Simulation summary

α-cristobalite SiO2(101) with 4.9 single silanols per nm², gain peak (mostly the rock of CH3 bonded to N) in the infrared difference spectrum (after less before, reacting groups only, field normal to the surface, 20 cm-1 line width) of the step O-HfCl3* + Me2NNH2 → O-HfCl2(NHNMe2)* + HCl (earlier: HfCl4 binds at O-H and loses Cl as HCl), 1.6 nm² cell
functional: r2SCAN+rVV10
remark: such values missed their lab check in r2SCAN+rVV10; the product may have lower forms
harmonic vibrational frequency: 1261 cm-1